Computed values

compound & space group & system & method & remark & result & experimental value \\
\hline
MgTi5 & P-6m2 & at 10 GPa & HSE03 & - & minimum optical phonon frequency ω_min at the Γ point (imaginary modes negative) 53.69 1/cm & - \\
AlN (aluminum nitride) & P42/mnm, #136 & - & MACE-MPA-0 (machine-learned potential) & - & ω_max(Γ) of the simulation cell 825.5 1/cm & - \\
Sc3RhNi2 & P4/mmm & - & r2SCAN & - & minimum optical phonon frequency ω_min at the Γ point (imaginary modes negative) 94.43 1/cm & - \\
Ta4Nb3Ti & P4/mmm, #123 & - & vdW-DF3-opt2 & - & electronic DOS in a window of about ±0.2 eV centered on the Fermi energy 1.617 states/eV per atom & - \\
GaAl5P5As & Cm, #8 & - & r2SCAN & - & shortest bond length from As to its first coordination sphere 2.425 Å; d_max from As to its first coordination shell 2.439 Å & - \\
Co2NiGe3 & C2/m, #12 & - & r2SCAN & doubtful: it relaxed to a cell whose proportions differ from the given one's by over 8% & minimum optical phonon frequency ω_min at the Γ point (imaginary modes negative) 77.20 1/cm & - \\
RuNiIr & I4mm, #107 & - & HSE06 & doubtful: it includes the strain energy of another functional's geometry & ΔH_f 0.14 eV per atom & - \\
Sc4ZrC4 & I4/m, #87 & - & PBEsol & - & electronic DOS in a window of about ±0.2 eV centered on the Fermi energy 0.668 states/eV per atom; Voigt–Reuss–Hill shear modulus 79.88 GPa; Young's modulus (Voigt–Reuss–Hill average) 200.0 GPa; elastic stiffness coefficient c11 238.0 GPa; elastic stiffness coefficient c12 73.93 GPa; elastic stiffness coefficient c13 73.70 GPa & - \\
L12 PtNi3 & - & -1% biaxial strain in the (110) plane & AM05 & - & net magnetic moment μ 0.55 Bohr magnetons per atom & unstrained PtNi3 (Cu3Au type, Pm-3m): saturation moment per atom = 0.415 μB (0 K, ordered state) \\
LaFe2Si & R-3m, #166 & - & r2SCAN & without LO-TO splitting & highest optical phonon frequency at Γ 398 1/cm & - \\
In2SnS & I-42d, #122 & - & OFR2 & - & calculated electronic band gap 0.00 eV & - \\
ordered Mg0.5Cd0.5B2 & Pmmm, #47 & - & vdW-DF-cx & - & electronic DOS in a window of about ±0.4 eV centered on the Fermi energy 0.209 states/eV per atom & - \\
YNiSb & F-43m, #216 & - & WC & - & calculated E_g (direct) 1.297 eV & - \\
BaZn2Pb3S6 & C2/m & - & PBEsol & - & ΔH_f -0.73 eV per atom & - \\
ordered GaP0.25Sb0.75 & R3m, #160 & - & r2SCAN & - & unit-cell parameter a 4.224 Å; c 41.38 Å; crystallographic density D_x 5.261 g/cm3; ⟨d_NN⟩ 2.540 Å & - \\
W3SnSe4Te4 & Pmm2 & - & rVV10 & - & minimum optical phonon frequency ω_min at the Γ point (imaginary modes negative) 18.85 1/cm & - \\
Cd4SeS2Te & Pm, #6 & - & r2SCAN & - & m_e* 0.12 m₀ & - \\
Hf2Sn & P63/mmc, #194 & - & HSE06 & doubtful & electronic DOS in a window of about ±0.2 eV centered on the Fermi energy 0.307 states/eV per atom & - \\
Ta2ZrC3 & P4/nmm, #129 & - & PBEsol & - & ab-plane electron-phonon resistivity at room temperature 26.21 uOhm cm; phonon-induced electrical resistivity in the c direction at room temperature 18.77 uOhm cm; electron-phonon coupling strength λ 0.774; mean free path of electrons at room temperature 4.781 nm & - \\
In2Al2N3As & Cm, #8 & on the lattice of In2Al2N3P & BEEF-vdW & - & calculated electronic band gap 0.00 eV & - \\
ordered Cd0.25Zn0.75O & R-3m, #166 & - & PET-OMat-S (machine-learned potential) & without LO-TO splitting & highest optical phonon frequency at Γ 479 1/cm & - \\
HfMoN & P4/nmm, #129 & - & r2SCAN & - & minimum optical phonon frequency ω_min at the Γ point (imaginary modes negative) 121.3 1/cm & - \\
ordered AlP0.8As0.2 & I-4m2, #119 & at 1 GPa & r2SCAN & without LO-TO splitting & highest optical phonon frequency at Γ 485 1/cm & - \\
CaYCuAl & F-43m, #216 & - & HSE06 & - & K_0 52 GPa & - \\